Simulation summary

transition-state theory on PBEsol predicts that a single silver atom on the (110) face of rhodium (remark: the same calculation in r2SCAN+rVV10 missed its lab check on barriers; the prefactor is assumed, and may be tenfold off) has a per-path rate constant for adatom exchange with a surface atom at 25 °C of 1.6e-07 s⁻¹, a per-path rate constant for adatom exchange with a surface atom at 100 °C of 0.0011 s⁻¹, a per-path rate constant for adatom exchange with a surface atom at 250 °C of 26 s⁻¹ and a per-path rate constant for adatom exchange with a surface atom at 400 °C of 6800 s⁻¹. r2SCAN+rVV10 gives polar orthorhombic (Pca21) Hf0.5Zr0.5O2 with Zn on 3.12% of the cation sites and compensating vacancies on 1.56% of the O sites ((111) thin film, in-plane biaxial strain -2%, one Zr16Hf15ZnO63 quasirandom supercell, homogeneous ferroelectric switching along the Pbcm path in which O²⁻ penetrates the cation planes) (remark: not checked against measurements) a polarisation switching barrier of 128.1 meV per formula unit, an energy of the switched state referenced to the as-built state, dopants staying on the same sites of 1.2 meV per formula unit, a spontaneous polarisation along c, taken as half the switched charge of 64.8 μC cm⁻² and an out-of-plane spontaneous polarisation of 38.7 μC cm⁻².